Simulation summary

a-Sn<sub>0.09</sub>Sb<sub>0.16</sub>Se<sub>0.75</sub> by r2SCAN+rVV10 (remark: a learned potential made the glass; this method failed its lab check; its conductivities tend to be low) -> Allen-Feldman thermal conductivity at 600 K 0.147 W/mK
a-Si<sub>0.37</sub>Sr<sub>0.37</sub>Al<sub>0.26</sub>O<sub>1.5</sub> by r2SCAN+rVV10 (remark: a learned potential made the glass; this method failed its lab check; its conductivities tend to be low) -> Allen-Feldman thermal conductivity at 600 K 0.764 W/mK
a-Ge<sub>0.45</sub>Te<sub>0.55</sub> by r2SCAN+rVV10 (remark: a learned potential made the glass; this method failed its lab check; its conductivities tend to be low) -> Allen-Feldman thermal conductivity at 600 K 0.172 W/mK
a-Si<sub>0.95</sub>Zn<sub>0.05</sub>O<sub>1.95</sub> by r2SCAN+rVV10 (remark: a learned potential made the glass; this method failed its lab check; its conductivities tend to be low) -> Allen-Feldman thermal conductivity at 600 K 1.10 W/mK
amorphous silicon-boron-hydrogen (53 at.% Si, 34 at.% B and 13 at.% H, mass density 2.191 g cm⁻³) by r2SCAN+rVV10 (remark: a learned potential made the glass; this method failed its lab check; its conductivities tend to be low) -> Allen-Feldman thermal conductivity at 600 K 0.688 W/mK
amorphous aluminum silicon zirconium boron oxynitride (Si/(Al+Si+Zr+B) = 0.38, Zr/(Al+Si+Zr+B) = 0.1, B/(Al+Si+Zr+B) = 0.09, N/(N+O) = 0.16) by r2SCAN+rVV10 (remark: a learned potential made the glass; this method failed its lab check; its conductivities tend to be low) -> Allen-Feldman thermal conductivity at 100 K 0.437 W/mK, Allen-Feldman thermal conductivity at 150 K 0.650 W/mK, Allen-Feldman thermal conductivity at 200 K 0.808 W/mK, Allen-Feldman thermal conductivity at 250 K 0.924 W/mK, Allen-Feldman thermal conductivity at 400 K 1.12 W/mK, Allen-Feldman thermal conductivity at 500 K 1.19 W/mK
a-Si<sub>0.78</sub>P<sub>0.12</sub>La<sub>0.1</sub>O<sub>2.01</sub> by r2SCAN+rVV10 (remark: a learned potential made the glass; this method failed its lab check; its conductivities tend to be low) -> Allen-Feldman thermal conductivity at 100 K 0.381 W/mK, Allen-Feldman thermal conductivity at 150 K 0.520 W/mK, Allen-Feldman thermal conductivity at 200 K 0.619 W/mK, Allen-Feldman thermal conductivity at 250 K 0.691 W/mK, Allen-Feldman thermal conductivity at 400 K 0.825 W/mK, Allen-Feldman thermal conductivity at 500 K 0.875 W/mK
a-Ge<sub>0.05</sub>Te<sub>0.55</sub>Se<sub>0.4</sub> by r2SCAN+rVV10 (remark: a learned potential made the glass; this method failed its lab check; its conductivities tend to be low) -> Allen-Feldman thermal conductivity at 100 K 0.125 W/mK, Allen-Feldman thermal conductivity at 150 K 0.129 W/mK, Allen-Feldman thermal conductivity at 200 K 0.131 W/mK, Allen-Feldman thermal conductivity at 250 K 0.132 W/mK, Allen-Feldman thermal conductivity at 400 K 0.132 W/mK, Allen-Feldman thermal conductivity at 500 K 0.133 W/mK
a-Ge<sub>0.09</sub>Te<sub>0.84</sub>S<sub>0.07</sub> by r2SCAN+rVV10 (remark: a learned potential made the glass; this method failed its lab check; its conductivities tend to be low) -> Allen-Feldman thermal conductivity at 600 K 0.133 W/mK
amorphous silicon calcium yttrium oxynitride (Ca/(Si+Ca+Y) = 0.17, Y/(Si+Ca+Y) = 0.11, N/(N+O) = 0.39) by r2SCAN+rVV10 (remark: a learned potential made the glass; this method failed its lab check; its conductivities tend to be low) -> Allen-Feldman thermal conductivity at 600 K 1.08 W/mK
a-B<sub>0.78</sub>N<sub>0.22</sub> (mass density 2.094 g cm⁻³) by r2SCAN+rVV10 (remark: a learned potential made the glass; the alloy has partly unmixed; this method failed its lab check; its conductivities tend to be low) -> Allen-Feldman thermal conductivity at 600 K 1.91 W/mK
amorphous silicon-carbon-nitrogen-hydrogen (51 at.% Si, 28 at.% C, 15 at.% N and 6 at.% H, mass density 2.191 g cm⁻³) by r2SCAN+rVV10 (remark: a learned potential made the glass; this method failed its lab check; its conductivities tend to be low) -> Allen-Feldman thermal conductivity at 600 K 0.931 W/mK
amorphous La2O3 by r2SCAN+rVV10 (remark: a learned potential made the glass; this method failed its lab check; its conductivities tend to be low) -> Allen-Feldman thermal conductivity at 100 K 0.454 W/mK, Allen-Feldman thermal conductivity at 150 K 0.580 W/mK, Allen-Feldman thermal conductivity at 200 K 0.655 W/mK, Allen-Feldman thermal conductivity at 250 K 0.702 W/mK, Allen-Feldman thermal conductivity at 400 K 0.765 W/mK, Allen-Feldman thermal conductivity at 500 K 0.782 W/mK
a-Ge<sub>0.13</sub>Sb<sub>0.09</sub>Te<sub>0.78</sub> by r2SCAN+rVV10 (remark: a learned potential made the glass; this method failed its lab check; its conductivities tend to be low) -> Allen-Feldman thermal conductivity at 100 K 0.129 W/mK, Allen-Feldman thermal conductivity at 150 K 0.134 W/mK, Allen-Feldman thermal conductivity at 200 K 0.135 W/mK, Allen-Feldman thermal conductivity at 250 K 0.136 W/mK, Allen-Feldman thermal conductivity at 400 K 0.137 W/mK, Allen-Feldman thermal conductivity at 500 K 0.137 W/mK
a-Ti<sub>0.8</sub>Nb<sub>0.14</sub>Pb<sub>0.06</sub>O<sub>2.01</sub> by r2SCAN+rVV10 (remark: a learned potential made the glass; this method failed its lab check; its conductivities tend to be low) -> Allen-Feldman thermal conductivity at 100 K 0.463 W/mK, Allen-Feldman thermal conductivity at 150 K 0.687 W/mK, Allen-Feldman thermal conductivity at 200 K 0.850 W/mK, Allen-Feldman thermal conductivity at 250 K 0.967 W/mK, Allen-Feldman thermal conductivity at 400 K 1.16 W/mK, Allen-Feldman thermal conductivity at 500 K 1.22 W/mK
amorphous silicon oxynitride (N/(N+O) = 0.4) by r2SCAN+rVV10 (remark: a learned potential made the glass; this method failed its lab check; its conductivities tend to be low) -> Allen-Feldman thermal conductivity at 600 K 1.44 W/mK
a-Si-C (46 at.% C, balance Si, mass density 2.253 g cm⁻³) by r2SCAN+rVV10 (remark: a learned potential made the glass; this method failed its lab check; its conductivities tend to be low) -> Allen-Feldman thermal conductivity at 600 K 1.04 W/mK
a-Ti<sub>0.51</sub>Nb<sub>0.35</sub>Ta<sub>0.14</sub>O<sub>2.25</sub> by r2SCAN+rVV10 (remark: a learned potential made the glass; this method failed its lab check; its conductivities tend to be low) -> Allen-Feldman thermal conductivity at 100 K 0.426 W/mK, Allen-Feldman thermal conductivity at 150 K 0.604 W/mK, Allen-Feldman thermal conductivity at 200 K 0.732 W/mK, Allen-Feldman thermal conductivity at 250 K 0.825 W/mK, Allen-Feldman thermal conductivity at 400 K 0.980 W/mK, Allen-Feldman thermal conductivity at 500 K 1.03 W/mK
a-Si-B (43 at.% B, balance Si, mass density 2.171 g cm⁻³) by r2SCAN+rVV10 (remark: a learned potential made the glass; this method failed its lab check; its conductivities tend to be low) -> Allen-Feldman thermal conductivity at 600 K 0.784 W/mK
a-Si<sub>0.66</sub>La<sub>0.34</sub>O<sub>1.83</sub> by r2SCAN+rVV10 (remark: a learned potential made the glass; this method failed its lab check; its conductivities tend to be low) -> Allen-Feldman thermal conductivity at 100 K 0.353 W/mK, Allen-Feldman thermal conductivity at 150 K 0.465 W/mK, Allen-Feldman thermal conductivity at 200 K 0.542 W/mK, Allen-Feldman thermal conductivity at 250 K 0.598 W/mK, Allen-Feldman thermal conductivity at 400 K 0.700 W/mK, Allen-Feldman thermal conductivity at 500 K 0.737 W/mK
a-Nb<sub>0.43</sub>Ta<sub>0.3</sub>Ti<sub>0.27</sub>O<sub>2.37</sub> by r2SCAN+rVV10 (remark: a learned potential made the glass; this method failed its lab check; its conductivities tend to be low) -> Allen-Feldman thermal conductivity at 100 K 0.387 W/mK, Allen-Feldman thermal conductivity at 150 K 0.531 W/mK, Allen-Feldman thermal conductivity at 200 K 0.634 W/mK, Allen-Feldman thermal conductivity at 250 K 0.708 W/mK, Allen-Feldman thermal conductivity at 400 K 0.834 W/mK, Allen-Feldman thermal conductivity at 500 K 0.875 W/mK
amorphous zirconium aluminum silicon hafnium oxynitride (Al/(Zr+Al+Si+Hf) = 0.24, Si/(Zr+Al+Si+Hf) = 0.19, Hf/(Zr+Al+Si+Hf) = 0.05, N/(N+O) = 0.36) by r2SCAN+rVV10 (remark: a learned potential made the glass; this method failed its lab check; its conductivities tend to be low) -> Allen-Feldman thermal conductivity at 600 K 1.13 W/mK
amorphous silicon-carbon-nitrogen-hydrogen (22 at.% Si, 46 at.% C, 14 at.% N and 18 at.% H, mass density 2.382 g cm⁻³) by r2SCAN+rVV10 (remark: a learned potential made the glass; this method failed its lab check; its conductivities tend to be low) -> Allen-Feldman thermal conductivity at 100 K 0.410 W/mK, Allen-Feldman thermal conductivity at 150 K 0.653 W/mK, Allen-Feldman thermal conductivity at 200 K 0.836 W/mK, Allen-Feldman thermal conductivity at 250 K 0.969 W/mK, Allen-Feldman thermal conductivity at 400 K 1.19 W/mK, Allen-Feldman thermal conductivity at 500 K 1.27 W/mK
a-La<sub>0.31</sub>Te<sub>0.69</sub>O<sub>1.84</sub> by r2SCAN+rVV10 (remark: a learned potential made the glass; this method failed its lab check; its conductivities tend to be low) -> Allen-Feldman thermal conductivity at 100 K 0.304 W/mK, Allen-Feldman thermal conductivity at 150 K 0.379 W/mK, Allen-Feldman thermal conductivity at 200 K 0.428 W/mK, Allen-Feldman thermal conductivity at 250 K 0.462 W/mK, Allen-Feldman thermal conductivity at 400 K 0.518 W/mK, Allen-Feldman thermal conductivity at 500 K 0.535 W/mK
a-Al<sub>0.58</sub>Si<sub>0.28</sub>Ca<sub>0.14</sub>O<sub>1.57</sub> by r2SCAN+rVV10 (remark: a learned potential made the glass; this method failed its lab check; its conductivities tend to be low) -> Allen-Feldman thermal conductivity at 100 K 0.476 W/mK, Allen-Feldman thermal conductivity at 150 K 0.704 W/mK, Allen-Feldman thermal conductivity at 200 K 0.868 W/mK, Allen-Feldman thermal conductivity at 250 K 0.986 W/mK, Allen-Feldman thermal conductivity at 400 K 1.18 W/mK, Allen-Feldman thermal conductivity at 500 K 1.25 W/mK
amorphous zirconium lanthanum oxynitride (La/(Zr+La) = 0.15, N/(N+O) = 0.3) by r2SCAN+rVV10 (remark: a learned potential made the glass; this method failed its lab check; its conductivities tend to be low) -> Allen-Feldman thermal conductivity at 100 K 0.460 W/mK, Allen-Feldman thermal conductivity at 150 K 0.640 W/mK, Allen-Feldman thermal conductivity at 200 K 0.766 W/mK, Allen-Feldman thermal conductivity at 250 K 0.852 W/mK, Allen-Feldman thermal conductivity at 400 K 0.984 W/mK, Allen-Feldman thermal conductivity at 500 K 1.02 W/mK
a-Ge<sub>0.32</sub>Sb<sub>0.26</sub>Te<sub>0.28</sub>Se<sub>0.14</sub> by r2SCAN+rVV10 (remark: a learned potential made the glass; this method failed its lab check; its conductivities tend to be low) -> Allen-Feldman thermal conductivity at 600 K 0.161 W/mK
amorphous silicon-boron-nitrogen-hydrogen (17 at.% Si, 37 at.% B, 31 at.% N and 15 at.% H, mass density 2.636 g cm⁻³) by r2SCAN+rVV10 (remark: a learned potential made the glass; this method failed its lab check; its conductivities tend to be low) -> Allen-Feldman thermal conductivity at 600 K 1.61 W/mK
a-Si<sub>0.64</sub>Zn<sub>0.23</sub>Zr<sub>0.13</sub>O<sub>1.77</sub> by r2SCAN+rVV10 (remark: a learned potential made the glass; this method failed its lab check; its conductivities tend to be low) -> Allen-Feldman thermal conductivity at 100 K 0.393 W/mK, Allen-Feldman thermal conductivity at 150 K 0.525 W/mK, Allen-Feldman thermal conductivity at 200 K 0.615 W/mK, Allen-Feldman thermal conductivity at 250 K 0.680 W/mK, Allen-Feldman thermal conductivity at 400 K 0.796 W/mK, Allen-Feldman thermal conductivity at 500 K 0.839 W/mK
a-Ge<sub>0.28</sub>Si<sub>0.17</sub>Te<sub>0.29</sub>Se<sub>0.26</sub> by r2SCAN+rVV10 (remark: a learned potential made the glass; this method failed its lab check; its conductivities tend to be low) -> Allen-Feldman thermal conductivity at 100 K 0.133 W/mK, Allen-Feldman thermal conductivity at 150 K 0.140 W/mK, Allen-Feldman thermal conductivity at 200 K 0.143 W/mK, Allen-Feldman thermal conductivity at 250 K 0.144 W/mK, Allen-Feldman thermal conductivity at 400 K 0.146 W/mK, Allen-Feldman thermal conductivity at 500 K 0.147 W/mK
a-C-Si-B (35 at.% Si and 30 at.% B, balance C, mass density 2.308 g cm⁻³) by r2SCAN+rVV10 (remark: a learned potential made the glass; this method failed its lab check; its conductivities tend to be low) -> Allen-Feldman thermal conductivity at 600 K 1.21 W/mK
amorphous As7Sb7Te86 by r2SCAN+rVV10 (remark: a learned potential made the glass; this method failed its lab check; its conductivities tend to be low) -> Allen-Feldman thermal conductivity at 100 K 0.138 W/mK, Allen-Feldman thermal conductivity at 150 K 0.143 W/mK, Allen-Feldman thermal conductivity at 200 K 0.145 W/mK, Allen-Feldman thermal conductivity at 250 K 0.146 W/mK, Allen-Feldman thermal conductivity at 400 K 0.147 W/mK, Allen-Feldman thermal conductivity at 500 K 0.147 W/mK